Simulation summary

We ran r²SCAN+D3(BJ) on NbSe2Cl2 (space group C2/m) and found that its E_form is -1.15 eV/atom.

When orthorhombic CHfMo3N3 (space group Amm2) is calculated with HSE06 hybrid DFT (remark: doubtful: it includes the strain energy of another functional's geometry), the E_form is -0.46 eV/atom.

When SnPb5C2 (space group I-4) is calculated with GGA-PBEsol, the E_form is 0.97 eV/atom.

When Ba3CaSe4 (space group Cmmm) is calculated with GGA-PBEsol, the E_form is -2.02 eV/atom.

When tetragonal Au2GeY3 (space group P4/mmm) is calculated with r2SCAN meta-GGA, the E_form is -0.87 eV/atom.

We ran r2SCAN meta-GGA on tetragonal ordered Hf0.5Zr0.5NbV2Ge2 (space group I4mm) and found that its E_form is -0.63 eV/atom.

When BaSrZn4 (space group P6/mmm) is calculated with PET-OMat-S (machine-learned potential), the E_form is -0.24 eV/atom.

When NiAgCu2 (space group I-4m2) is calculated with WC, the E_form is 0.13 eV/atom.

When FeCo4Pd (space group P3m1) is calculated with AM05 (remark: doubtful: it includes the strain energy of another functional's geometry), the E_form is 0.12 eV/atom.

When trigonal S2Se4Sn2Zr (space group P3m1) is calculated with r2SCAN meta-GGA (remark: doubtful: it includes the strain energy of another functional's geometry), the E_form is -0.85 eV/atom.

We ran DFT-LDA on triclinic BaCuO4 (space group P-1) and found that its E_form is -1.50 eV/atom.

We ran MACE-MPA-0 (machine-learned potential) on monoclinic KSe4TeTl (space group Cm) and found that its E_form is -0.42 eV/atom.

When monoclinic ordered In0.2Al0.8Sb (space group Cm) is calculated with r²SCAN+SOC, the E_form is -0.26 eV/atom.

We ran PET-OMat-S (machine-learned potential) on Li2MgI4 (space group C2/m) and found that its E_form is -1.23 eV/atom.

We ran r²SCAN+SOC on tetragonal CInTi2Zr (space group P4/mmm) and found that its E_form is -0.66 eV/atom.

When cubic InMgPt (space group F-43m) is calculated with r2SCAN meta-GGA, the E_form is -0.69 eV/atom.